DFT results

GFN1-xTB (tight binding) predicts that B₅P₃As₂ [Imm2, No. 44] has a bulk modulus of 160 GPa.
HSE06@PBE predicts that KSbSe₂ [P2/c, No. 13] has a theoretical band gap of 1.80 eV.
r²SCAN gives a (110) slab of TiVGe₂Si₂ [F222, No. 22] (4.2 Å thick film) a work function of 4.59 eV.
PET-OMat-S (machine-learned potential) gives a (112̄0) slab of PdAu [P6̄m2, No. 187] (4.2 Å thick film) a surface energy of 1.25 J/m².